Computed values

formula  symmetry  system  method  remark  result
MFM capacitor at V = 0 (film: Pca21 Hf0.5Zr0.5O2 (001), both electrodes: TiN (111) with N termination)  -  8 cation layers, ordered alloy, rock-salt TiN strained to match the film, abrupt interfaces, single domain, polarization referenced to cubic fluorite  r2SCAN+rVV10  not checked against measurements; an electrode reconstructed  out-of-plane electric field Ez inside the film (negative if antiparallel to P) 8.7 MV/cm
1T-hafnium(IV) sulfide  P-3m1, #164  Ca-for-Hf substitution, optimal growth conditions for doping, Ca at -4.8 eV and Hf at -5.1 eV on a chemical-potential scale where the pure elements are 0  r2SCAN+rVV10 with HSE06 band edges  not checked against measurements  formation energy in the -2 charge state with the Fermi level at the valence band maximum 3.62 eV; E_form (EF at midgap) 1.76 eV
amorphous In-Ga-Zn oxide (In:Ga:Zn = 3:1:1)  -  Zn atom (bonded to 4 O; 2.54 Å from the defect) at interstitial H (charge -1; as a hydroxyl; nearest metals Zn at 2.5 Å, Ga at 2.7 Å, In at 2.7 Å, Zn at 2.7 Å and In at 2.9 Å)  DFT (r2SCAN)  such values missed their lab check; a learned potential made the glass; it may ionize in a larger cell; metals trap two of the electrons, and in HSE06 such forms are almost never as stable as charge +1  ⁶⁷Zn quadrupole coupling C_Q (eQV_zz/h) -9.4 MHz; EFG tensor asymmetry 0.50
gas-phase CH3OH activation by IrH(PF3)3 through oxidative addition to yield IrH2(CH3O)(PF3)3  -  -  ωB97M-V//ωB97X-D3(BJ)  -  Eckart tunneling correction factor for the highest transition state on the singlet pathway at 100 °C 1; Eckart tunneling correction factor for the highest transition state on the singlet pathway at 200 °C 1; Eckart tunneling correction factor for the highest transition state on the singlet pathway at 300 °C 1; Eckart tunneling correction factor for the highest transition state on the singlet pathway at 400 °C 1